DFT results

| crystal | symmetry | case | theory | remark | highest phonon wavenumber at q = 0 (without LO–TO splitting) [cm^-1] |
|---|---|---|---|---|---|
| CsInTe2 | I-4m2 | - | vdW-DF3-opt1 | without LO-TO splitting | 182 |
| PtCu3 | Pm-3m | - | DFT-HSE06 | without LO-TO splitting | 224 |
| In3GaP3Sb | R3m | on the lattice of In3GaAs3Sb | MACE-MPA-0 (machine-learned potential) | without LO-TO splitting | 300 |
| Sc2Ag3 | I4/mmm | at a pressure of 7.5 GPa | DFT-PBEsol | without LO-TO splitting | 258 |
| CaSF | C2/m | - | HSEsol+SOC | without LO-TO splitting | 544 |
| Ga3BP4 | P-4m2 | (001)-plane biaxial strain: +0.75% | GFN1-xTB (tight binding) | without LO-TO splitting | 571 |
| hexagonal Mn3Ge | P63/mmc | - | HISS | doubtful; without LO-TO splitting | 232 |
| ZrTiSe4 | P2/m | - | rVV10 | without LO-TO splitting | 264 |
| Pd2In3 | P-3m1 | uniaxial strain ∥ [11-20]: -2% | DFT-HSE06 | doubtful: differences from other cells or methods may come from unequal k-meshes, smearings or other settings; without LO-TO splitting | 184 |
| Zn3Se2Te | Imm2 | - | PET-MAD-S 1.6 (machine-learned potential) | without LO-TO splitting | 217 |
| PtCu2Ga | P4/mmm | - | DFT (LDA) | doubtful: differences from other cells or methods may come from unequal k-meshes, smearings or other settings; without LO-TO splitting | 240 |
| ZrIrCu | Cmcm | - | DFT-r2SCAN | without LO-TO splitting | 228 |
| ZrVPb | I4/mmm | at the lattice parameters of ZrVSb | DFT-HSE06 | without LO-TO splitting | 293 |
| Y4AsP2Se | P2/m | -1.5% biaxial strain in the (001) plane | PET-OMat-S (machine-learned potential) | without LO-TO splitting | 302 |
| hexagonal WC | P-6m2 | +4.5% shear strain between [0001] and [11-20] | DFT-PBEsol | without LO-TO splitting | 667 |
| Ge8SiC | Imm2 | (001)-plane biaxial strain: -2.4% | PET-OMAD-S (machine-learned potential) | without LO-TO splitting | 525 |